With HSE06, we obtain for a Ge vacancy near the SiO2/strained Si0.5Ge0.5(001) interface (in-plane lattice parameter of Si) (6.2 Å into the Si0.5Ge0.5 from interface 2, at a site bonded to 2 Ge + 2 Si) (remark: one site in one model; not converged with the cell's size; this method missed its lab check; includes rebonding) an optical (vertical) defect level for charge -1 → -2, referenced to the valence band edge of Si0.5Ge0.5 of 0.77 eV, a structural relaxation energy after vertical charging, q = -1 to q = -2 of 0.34 eV, an optical (vertical) defect level for charge -2 → -1, referenced to the valence band edge of Si0.5Ge0.5 of 0.16 eV, a structural relaxation energy after vertical charging, q = -2 to q = -1 of 0.27 eV and a ΔQ (-1/-2) of 9.4 amu^½ Å.